Computed values

- ScSi₂TaO₈ [I4̄, tetragonal], zirconium-on-scandium substitution, 1 in every 4 substituted: HSE06 (remark: doubtful: the k-mesh, or the interpolation on it, may be too coarse) calculated widest band gap in the vicinity of the Fermi level 4.619 eV
- La₅YIn₆ [Immm, orthorhombic], (001)-oriented surface, 8.2 Å slab: WC electronic density of states near the Fermi level (within about 0.2 eV) 1.209 states/eV per atom
- CsLiZrF₆ [P312, trigonal], neutral oxygen at an interstitial site, 27-atom cell, chemical potentials of the pure elements: SCAN (remark: doubtful: it includes the strain energy of another functional's geometry) defect formation enthalpy ΔH_f 2.33 eV
- Nb₃Mo₂CrN₆ [C2/m, monoclinic]: HSE06 (remark: not the ground state; doubtful) electronic density of states near the Fermi level (within about 0.4 eV) 0.351 states/eV per atom
- YNpSb2 [P4/mmm]: MS1 calculated band-gap energy 0.00 eV
- SnHg3Se4 [I-42m]: HSE06 CBM effective mass 0.25 m_0
- ScInW₂O₈ [P3̄m1, trigonal]: PBEsol elastic stiffness c13 18.52 GPa, elastic stiffness c33 37.29 GPa, elastic stiffness c44 12.40 GPa, ν (Hill average) 0.297
- Ba₄Mo₂SO₇ [C2/m, monoclinic]: r2SCAN formation energy per atom -2.42 eV atom⁻¹
- Ni₅In [Cmmm, orthorhombic], (100)-oriented surface, 3.6 Å slab: PET-OMat-S (machine-learned potential) γ_surf 1.75 J/m2
- zinc tungstate [P2/c, monoclinic], gallium-on-tungsten substitution, 1 in every 4 substituted: r2SCAN (remark: doubtful) substitutional energy 8.13 eV
- SrLa2SnO6 [R3]: HSE06 calculated widest band gap in the vicinity of the Fermi level 5.108 eV, calculated energy of the lowest unoccupied state relative to the highest occupied state 5.108 eV
- PtSSe, sheet: LDA calculated widest band gap in the vicinity of the Fermi level 1.450 eV, calculated energy of the lowest unoccupied state relative to the highest occupied state 1.450 eV
- Au₃Ag₄In₂ [C2/m, monoclinic], (001)-oriented surface, 8.2 Å slab: HSEsol+SOC calculated band-gap energy 0.00 eV
- rhombohedral lanthanum aluminate, nickel-on-aluminum substitution, dopant: Ni, 7.14%: r2SCAN total spin moment per cell 1 μB, largest local magnetic moment (spin contribution) 0.970 μB
- Ba₂Au₆Ge₃ [P31m, trigonal], neutral germanium-on-gold antisite defect (4-fold site), 33-atom cell, chemical potentials of the pure elements: PET-MAD-S 1.6 (machine-learned potential) defect formation enthalpy ΔH_f 0.30 eV
- CaAlF₆ [Fm3̄m, cubic], (001)-oriented surface, 4.0 Å slab: WC (remark: doubtful: it includes the strain energy of another functional's geometry) γ_surf 0.34 J/m2
- Y₂PdGa [Fm3̄m, cubic]: MACE-MPA-0 (machine-learned potential) (remark: without LO-TO splitting) highest optical phonon frequency at Γ 130 cm⁻¹
- ScAl₅N₆ [P3m1, trigonal], neutral nitrogen interstitial, 48-atom host supercell: PBEsol calculated widest band gap in the vicinity of the Fermi level 1.884 eV, calculated energy of the lowest unoccupied state relative to the highest occupied state 0.000 eV
- Mg₃Hf₂ZrN₆ [C2/m, monoclinic]: PET-OMat-S (machine-learned potential) average volume per atom 11.4 Å³/atom
- CaYPt₄Sn₂ [P6̄m2, hexagonal], (112̄0)-oriented surface, 9.0 Å slab: PBEsol γ_surf 1.23 J/m2
- ZrMo₂N₃ [P6₃/mcm, hexagonal], boron-on-nitrogen substitution, dopant: B, 5.56%: PBEsol electronic density of states near the Fermi level (within about 0.4 eV) 0.409 states/eV per atom
- Tl₂Pb₂Se₃ [C2/m, monoclinic]: HISS calculated band-gap energy 0.93 eV
- Li₃PTe₂Se₂ [Pc, monoclinic]: BLYP average volume per atom 28.9 Å³/atom
- Hf₃MoS₄Te₂Se₂ [Cm, monoclinic]: PBEsol average volume per atom 23.3 Å³/atom
- Sc₅SnSe₄ [I4/m, tetragonal]: r2SCAN a-axis lattice constant 8.799 angstrom, c-axis length 5.562 angstrom, mass per unit volume 5.085 g/cm³, average nearest-neighbor distance 2.757 angstrom, avg. distance from Sn to its 6 NNs 2.809 angstrom
- Y₃RhAl₃Sn₂ [P6̄2m, hexagonal], (101̄0)-oriented surface, 18.6 Å slab: r2SCAN vacuum work function 3.44 eV
- ordered SnS₀.₄Se₁.₆ [C2/m, monoclinic], freestanding sheet, thickness of 2 layers: rev-vdW-DF2 (remark: doubtful) CBM effective mass 0.33 m_0
- Pd₃B₂ [R3̄c, rhombohedral]: PET-OMAD-S (machine-learned potential) elastic stiffness c44 95.37 GPa, highest zone-center phonon frequency of the computed cell 586.8 cm⁻¹, ν (Hill average) 0.357, longitudinal sound speed in the polycrystalline material 5.568 km s⁻¹, transverse elastic wave velocity in the polycrystal 2.622 km s⁻¹, Debye characteristic temperature from elastic data 387.9 K
- Ti₄Al₃ [P6₃/m, hexagonal], (0001)-oriented surface, 4.5 Å slab: r2SCAN vacuum work function 4.37 eV
- BaCoGe [P4/nmm, tetragonal]: HSEsol electronic density of states near the Fermi level (within about 0.2 eV) 0.424 states/eV per atom, spin polarization near E_F -42.44 %, largest local magnetic moment (spin contribution) 0.047 μB
- MgYPt2 [P4/mmm]: TM (remark: doubtful: it includes the strain energy of another functional's geometry) formation energy per atom -0.88 eV atom⁻¹
- TaMo₄Si₃ [C2/c, monoclinic]: BEEF-vdW electronic density of states near the Fermi level (within about 0.4 eV) 0.651 states/eV per atom